Calculated properties

Crystal	Functional	Result
a Σ5(210) grain boundary in Co with F in hole 1	r2SCAN (our DFT code)	mean segregation energy ΔE_seg per point defect -1.32 eV; EGB -0.0726 J/m^2
Ir Σ3(111) with substitutional F at one expanded GB site and substitutional Si at one compressed GB site in a cell of 2 times the boundary area	PET-MAD (a learned potential)	mean segregation energy ΔE_seg per point defect -0.837 eV; EGB -1.99 J/m^2; grain boundary excess volume 2.03 angstrom
oxygen on a monolayer of Pt on Rh on Ru(0001) at +2% strain	PET-MAD (a learned potential)	O adatom adsorption energy (1/4 ML) -1.71 eV; adsorption energy of oxygen on increasing the coverage from 1/4 to 1/2 ML -1.14 eV; adsorption energy E_ads of the O added between 1/2 and 1 ML 0.0488 eV; surface-normal vibrational wavenumber of O at 1/4 ML 428 cm^-1
-1.2%-strained Si(110)/SiO2 interface model A with Sb migrating across site 19 on the Si³⁺–O–Si⁴⁺ path (θ(Si–O–Si) = 143°)	HSE06	defect formation energy E_form, taking the atom in crystalline silicon as the reference 4.12 eV; ΔE of the hop -1.83 eV; energy barrier for the hop 0.199 eV
insertion of Al(CH3) into the H3C–SiH2Cl bond	CCSD(T) (PySCF, jul-cc-pV(D+d)Z)	activation barrier for insertion 123.02 kJ/mol; ΔrE -85.19 kJ/mol; singlet–triplet separation of the inserting reagent 198.09 kJ/mol
Σ17(410) grain boundary in Mo, second form, with C in hole 2 and its tight atom taken out	PET-MAD (a learned potential)	mean segregation energy ΔE_seg per point defect -2.35 eV; EGB 1.27 J/m^2; grain boundary excess volume 0.385 angstrom
oxygen on a monolayer of Re on Os on Pt(111)	PET-MAD (a learned potential)	O adatom adsorption energy (1/4 ML) -4.55 eV; adsorption energy of oxygen on increasing the coverage from 1/4 to 1/2 ML -4.54 eV; adsorption energy E_ads of the O added between 1/2 and 1 ML -3.91 eV; surface-normal vibrational wavenumber of O at 1/4 ML 514 cm^-1
a Σ3(112) grain boundary in Cu with its tight atom taken out, in a 2-fold cell	PET-MAD (a learned potential)	mean segregation energy ΔE_seg per point defect -0.401 eV; EGB 1.06 J/m^2; grain boundary excess volume 0.328 angstrom
surface oxygen on a monolayer Pt film on Ir(111) after 100 × 10⁻⁶ Torr·s of O2 at 300 K	the mean of r2SCAN and BEEF-vdW	Ead of the most recently adsorbed O atoms -0.636 eV; average E_ads of O -0.567 eV
Cu Σ11(113) GB + O_i (site 1, 4× supercell)	PET-MAD (a learned potential)	mean segregation energy ΔE_seg per point defect -0.695 eV; EGB 0.0804 J/m^2; grain boundary excess volume 0.267 angstrom
substitutional gallium on silicon site 1 of the film, surrounded by 2 Ge and 2 Si atoms, in sample 11 of an amorphous Ti0.50(Si,Ge)0.50 contact to Si0.5Ge0.5	a tunnelling model on r2SCAN (our DFT code, on VASP's structure)	log10 of the specific contact resistivity in Ω·cm² -9.25
Bi diffusion hop via Si⁰–Si³⁺–O at the strained SiO2/Si(001) interface (ε = +4.0%, model B, entry 5: d(Si–Si) = 2.34 Å, ∠Si–O–Si = 137°)	HSE06	defect formation energy E_form, taking the atom in crystalline silicon as the reference 0.208 eV; energy barrier for the hop 1.37 eV
W Σ9(114) GB + B_i (site 1, 2× cell)	PET-MAD (a learned potential)	mean segregation energy ΔE_seg per point defect -3.52 eV; EGB 1.09 J/m^2; grain boundary excess volume 0.403 angstrom
Σ = 3 (110) cobalt twist boundary with its spacious atomic site and its compressed atomic site both left vacant	LDA (SIESTA, on a learned potential's structure, single-ζ)	area-specific resistance 0.638 fΩ m²
S for Si in plane 2 (site 2, with 1 Ti and 4 Si as neighbours) at a contact of amorphous Ti0.50Si0.50 on Si, sample 26	PET-MAD (a learned potential, unrelaxed)	energy of segregation from the bulk -0.577 eV
chemisorbed oxygen on W(110) dosed at 300 K with 10 L of O2	kinetic Monte Carlo on r2SCAN (our DFT code)	oxygen coverage θO 0.26 ML
(11-21) grain boundary in Ru with O in hole 1 and S in hole 2, in a 2-fold cell	PET-MAD (a learned potential)	mean segregation energy ΔE_seg per point defect 0.0266 eV; EGB 0.703 J/m^2; grain boundary excess volume 0.691 angstrom
B_Si at the a-Ti0.33Si0.67/Si contact (sample 3, plane 1, site 2, neighbours: 1 Ti, 4 Si)	HSE06+SOC	energy of segregation from the bulk -0.843 eV; electron Schottky barrier shift ΔφBn -0.0221 eV
Sb in a void on the film side of the a-Ti0.62(Si,Ge)0.38/Si0.5Ge0.5 interface (sample 1, site 3, coordinated by 3 Ti, 3 Ge and 3 Si)	r2SCAN (VASP, relaxed)	energy of segregation from the bulk -0.581 eV; electron Schottky barrier shift ΔφBn -0.0871 eV; ΔV (doped − undoped) 12.5 Å^3
S hopping along O-Si⁴⁺-O in amorphous SiO2, model C (around 144: Si-O-Si 165° and 142°) at -3.0% strain	r2SCAN (VASP, on a learned potential's structure)	defect formation energy E_form, taking the atom in crystalline silicon as the reference 2.70 eV; ΔE of the hop -0.955 eV
Sn_Si at the a-Ti0.50Si0.50/Si contact (sample 7, plane 1, site 1, neighbours: 3 Ti, 3 Si)	r2SCAN (VASP, relaxed)	energy of segregation from the bulk -0.457 eV; electron Schottky barrier shift ΔφBn -0.037 eV; ΔV (doped − undoped) 8.11 Å^3
Se substituting for Ge in atomic layer 1 (site 7, coordinated by 3 Ti, 1 Ge and 2 Si) in wide sample 2 of the interface between Si0.5Ge0.5 and amorphous Ti0.50(Si,Ge)0.50	r2SCAN (VASP, relaxed)	energy of segregation from the bulk -1.92 eV; electron Schottky barrier shift ΔφBn -0.0172 eV; ΔV (doped − undoped) 5.42 Å^3
Σ5(210) boundary in copper modeled in a 5-fold cell with an interstitial sulfur impurity at site 1	PET-MAD (a learned potential)	mean segregation energy ΔE_seg per point defect -0.653 eV; grain boundary excess volume 0.510 angstrom
surface oxygen on a monolayer Rh film on Pt(111) after 1000 × 10⁻⁶ Torr·s of O2 at 250 K	kinetic Monte Carlo on the mean of r2SCAN and BEEF-vdW	oxygen coverage θO 0.68 ML